hexagonal BN [P6₃mc], I3 stacking fault, also called T2, on the (0001) plane, spacing between periodic images d = 50 Å by HSE06 on r2SCAN geometries (remark: a shift away from the gap comes only from the repetition) => calculated band gap reduction -0.049 eV, ΔE_VBM (E_VBM minus that of the perfect crystal) -0.001 eV, ΔEc relative to the perfect crystal (positive = higher in energy) 0.048 eV
cubic BP [F4̄3m], (112) antiphase boundary, mean value for two distinct interfaces, periodically repeated every 30 Å by HSE06 on r2SCAN geometries (remark: not checked against measurements) => calculated band gap reduction 0.581 eV, ΔE_VBM (E_VBM minus that of the perfect crystal) 0.214 eV, ΔEc relative to the perfect crystal (positive = higher in energy) -0.367 eV, calculated bandgap of the fault-free crystal 1.959 eV
cubic AsIn [F4̄3m], (110) antiphase boundary, laterally shifted from the ideal geometry, 3% out-of-plane tension, constant-stress work term included, 31 Å between periodic faults by TASK on r2SCAN geometries (remark: not checked against measurements) => calculated band gap reduction 0.312 eV, ΔE_VBM (E_VBM minus that of the perfect crystal) 0.267 eV, ΔEc relative to the perfect crystal (positive = higher in energy) -0.045 eV
cubic GaSb [F4̄3m], (110) antiphase boundary, spacing between periodic images d = 30 Å by DFT (r2SCAN) (remark: not checked against measurements) => calculated band gap reduction 0.172 eV, ΔE_VBM (E_VBM minus that of the perfect crystal) 0.160 eV, ΔEc relative to the perfect crystal (positive = higher in energy) -0.012 eV
hexagonal OZn [P6₃mc], (101̄0) inversion domain boundary with the IDB* structure, 2% biaxial tensile strain in the plane, periodic repeat of 30 Å by TASK on r2SCAN geometries (remark: not checked against measurements; a shift away from the gap comes only from the repetition) => calculated band gap reduction -0.011 eV, ΔE_VBM (E_VBM minus that of the perfect crystal) 0.008 eV, ΔEc relative to the perfect crystal (positive = higher in energy) 0.018 eV
cubic AsGa [F4̄3m], intrinsic SF on (111), 2% biaxial tensile strain in the plane, periodic repeat of 45 Å by DFT (r2SCAN) (remark: not checked against measurements; a shift away from the gap comes only from the repetition) => calculated band gap reduction -0.015 eV, ΔE_VBM (E_VBM minus that of the perfect crystal) -0.005 eV, ΔEc relative to the perfect crystal (positive = higher in energy) 0.010 eV
cubic GaP [F4̄3m], (111) extrinsic stacking fault, spacing between periodic images d = 50 Å by HSE06 on r2SCAN geometries => calculated band gap reduction 0.020 eV, ΔE_VBM (E_VBM minus that of the perfect crystal) 0.020 eV, ΔEc relative to the perfect crystal (positive = higher in energy) 0.000 eV, calculated bandgap of the fault-free crystal 2.258 eV
hexagonal InP [P6₃mc], prism-plane stacking fault with (112̄0) fault plane, fault vector 1/2[11̄01], fault spacing 29 Å by TASK on r2SCAN geometries (remark: not checked against measurements; a shift away from the gap comes only from the repetition) => calculated band gap reduction 0.061 eV, ΔE_VBM (E_VBM minus that of the perfect crystal) 0.069 eV, ΔEc relative to the perfect crystal (positive = higher in energy) 0.008 eV
ZnS [F-43m], coherent twin boundary on (111), a rotation twin, under 2% compressive biaxial strain in the plane, repeated every 34 Å by DFT (r2SCAN) (remark: not checked against measurements; a shift away from the gap comes only from the repetition) => calculated band gap reduction -0.003 eV, ΔE_VBM (E_VBM minus that of the perfect crystal) 0.002 eV, ΔEc relative to the perfect crystal (positive = higher in energy) 0.005 eV
CdSe [P63mc], I3 (T2) stacking fault on (0001), repeated every 57 Å by DFT (r2SCAN) (remark: not checked against measurements) => calculated band gap reduction 0.014 eV, ΔE_VBM (E_VBM minus that of the perfect crystal) 0.003 eV, ΔEc relative to the perfect crystal (positive = higher in energy) -0.011 eV
CdS [F-43m], coherent twin boundary on (111), a rotation twin, repeated every 34 Å by HSE06 on r2SCAN geometries (remark: not checked against measurements; a shift away from the gap comes only from the repetition) => calculated band gap reduction -0.007 eV, ΔE_VBM (E_VBM minus that of the perfect crystal) 0.001 eV, ΔEc relative to the perfect crystal (positive = higher in energy) 0.008 eV
cubic AlN [F4̄3m], (111) coherent twin boundary, rotation-type twin, boundary-to-boundary separation 36 Å by DFT (r2SCAN) (remark: not checked against measurements; a shift away from the gap comes only from the repetition) => calculated band gap reduction 0.007 eV, ΔE_VBM (E_VBM minus that of the perfect crystal) 0.050 eV, ΔEc relative to the perfect crystal (positive = higher in energy) 0.042 eV
cubic Si [Fd3̄m], (111) coherent twin boundary, compressed by 3% perpendicular to the plane, with the work term for that constant stress included, periodic images 34 Å apart by HSE06 on r2SCAN geometries (remark: not checked against measurements; a shift away from the gap comes only from the repetition) => calculated band gap reduction -0.005 eV, ΔE_VBM (E_VBM minus that of the perfect crystal) -0.006 eV, ΔEc relative to the perfect crystal (positive = higher in energy) -0.001 eV
InN [P63mc], inversion domain boundary of the type IDB* on (10-10), repeated every 31 Å by TASK on r2SCAN geometries (remark: not checked against measurements; a shift away from the gap comes only from the repetition) => calculated band gap reduction -0.002 eV, ΔE_VBM (E_VBM minus that of the perfect crystal) 0.016 eV, ΔEc relative to the perfect crystal (positive = higher in energy) 0.018 eV
cubic CSi [F4̄3m], (110) antiphase boundary, faults at 30 Å intervals, with lateral offset from the ideal structure, compressive in-plane strain of 2% along both axes by DFT (r2SCAN) (remark: not checked against measurements; a shift away from the gap comes only from the repetition; not converged with the faults' spacing) => calculated band gap reduction 0.639 eV, ΔE_VBM (E_VBM minus that of the perfect crystal) 0.679 eV, ΔEc relative to the perfect crystal (positive = higher in energy) 0.040 eV
hexagonal BeO [P6₃mc], I1 stacking fault on (0001), spacing between periodic images d = 50 Å by HSE06 on r2SCAN geometries => calculated band gap reduction 0.019 eV, ΔE_VBM (E_VBM minus that of the perfect crystal) 0.005 eV, ΔEc relative to the perfect crystal (positive = higher in energy) -0.014 eV, calculated bandgap of the fault-free crystal 9.564 eV
cubic Ge [Fd3̄m], intrinsic SF on (111), 2% biaxial tensile strain in the plane, periodic repeat of 46 Å by TASK on r2SCAN geometries (remark: not checked against measurements; a shift away from the gap comes only from the repetition) => calculated band gap reduction 0.125 eV, ΔE_VBM (E_VBM minus that of the perfect crystal) -0.007 eV, ΔEc relative to the perfect crystal (positive = higher in energy) -0.132 eV
cubic AlSb [F4̄3m], intrinsic SF on (111), compressed by 3% perpendicular to the plane, with the work term for that constant stress included, periodic images 48 Å apart by TASK on r2SCAN geometries (remark: not checked against measurements; a shift away from the gap comes only from the repetition) => calculated band gap reduction -0.015 eV, ΔE_VBM (E_VBM minus that of the perfect crystal) -0.006 eV, ΔEc relative to the perfect crystal (positive = higher in energy) 0.009 eV
hexagonal GaN [P6₃mc], Holt IDB on the (101̄0) plane, translation state displaced in-plane from the ideal structure, recurring with a period of 30 Å by DFT (r2SCAN) (remark: not checked against measurements) => calculated band gap reduction 1.152 eV, ΔE_VBM (E_VBM minus that of the perfect crystal) 1.066 eV, ΔEc relative to the perfect crystal (positive = higher in energy) -0.086 eV
cubic C [Fd3̄m], (111) coherent twin boundary, εzz = +3% (z ∥ plane normal), enthalpy at the corresponding fixed σzz, repeat distance 36 Å by TASK on r2SCAN geometries (remark: not checked against measurements; a shift away from the gap comes only from the repetition) => calculated band gap reduction -0.040 eV, ΔE_VBM (E_VBM minus that of the perfect crystal) 0.018 eV, ΔEc relative to the perfect crystal (positive = higher in energy) 0.058 eV
BAs [F-43m], intrinsic stacking fault on (111), under 3% tensile strain along the plane's normal, counting the work against that constant stress, repeated every 48 Å by HSE06 on r2SCAN geometries (remark: not checked against measurements; a shift away from the gap comes only from the repetition) => calculated band gap reduction 0.003 eV, ΔE_VBM (E_VBM minus that of the perfect crystal) 0.040 eV, ΔEc relative to the perfect crystal (positive = higher in energy) 0.038 eV
cubic PbSe [Fm3̄m], cation-plane coherent twin interface on (111), spacing between periodic images d = 28 Å by DFT (r2SCAN) (remark: not checked against measurements; a shift away from the gap comes only from the repetition) => calculated band gap reduction -0.021 eV, ΔE_VBM (E_VBM minus that of the perfect crystal) -0.045 eV, ΔEc relative to the perfect crystal (positive = higher in energy) -0.024 eV
AlAs [F-43m], inclusion of four hexagonally stacked layers on (111), both faces together, repeated every 53 Å by HSE06 on r2SCAN geometries (remark: not checked against measurements; a shift away from the gap comes only from the repetition) => calculated band gap reduction 0.019 eV, ΔE_VBM (E_VBM minus that of the perfect crystal) 0.058 eV, ΔEc relative to the perfect crystal (positive = higher in energy) 0.039 eV
CdTe [F-43m], shifted antiphase boundary on (110), after sliding sideways from the ideal structure, repeated every 30 Å by HSE06 on r2SCAN geometries (remark: not checked against measurements; a shift away from the gap comes only from the repetition) => calculated band gap reduction 0.026 eV, ΔE_VBM (E_VBM minus that of the perfect crystal) 0.086 eV, ΔEc relative to the perfect crystal (positive = higher in energy) 0.060 eV